First-principles data

reaction of adsorbed cyclo[C(CC)CCHCCHCH] with adsorbed O to adsorbed cyclo[C(CC)CCCCHCH] and OH on Ru(10$\bar{1}$1)
functional: harmonic transition-state theory on rev-vdW-DF2
remark: this method missed its lab check on barriers
log10 of the forward rate constant in s⁻¹ (200 °C, per site at unit coverages): -3.1
log10 of the forward rate constant in s⁻¹ (300 °C, per site at unit coverages): -0.2
log10 of the forward rate constant in s⁻¹ (400 °C, per site at unit coverages): 1.7
log10 of the backward rate constant in s⁻¹ (300 °C, per site at unit coverages): 6.8

reaction NH$_3$* + Cl* → NH$_2$* + HCl* on the Mo(111) surface
functional: harmonic transition-state theory on rev-vdW-DF2
remark: this method missed its lab check on barriers; freeing the products takes more than this barrier; a reactant or product has no intact minimum
log10 of the forward rate constant in s⁻¹ (200 °C, per site at unit coverages): -5.0
log10 of the forward rate constant in s⁻¹ (300 °C, per site at unit coverages): -1.9
log10 of the forward rate constant in s⁻¹ (400 °C, per site at unit coverages): 0.2

the reaction CH3* → CH2* + H* on Rh(111)
functional: harmonic transition-state theory on rev-vdW-DF2
remark: this method missed its lab check on barriers
log10 of the forward rate constant in s⁻¹ (200 °C): 9.6
log10 of the forward rate constant in s⁻¹ (300 °C): 10.2
log10 of the forward rate constant in s⁻¹ (400 °C): 10.6
log10 of the backward rate constant in s⁻¹ (300 °C, per site at unit coverages): 7.9